{"compound": "hexagonal La2O3", "space_group": "P-3m1", "system": "Si on La's site next to Zr on La's site, charge +2, C1 but nearly Cs symmetry", "method": "PBEsol at r2SCAN's lattice", "average distance between the defect Si atom and 4 neighboring O atoms [Å]": 1.670}
{"compound": "monoclinic ZrO2", "space_group": "P21/c", "system": "Ge on Zr's site next to Si on Zr's site, charge +1, C1 symmetry", "method": "DFT-r2SCAN", "average distance between the defect Si atom and 4 neighboring O atoms [Å]": 1.658, "net spin magnetic moment [μB]": 1}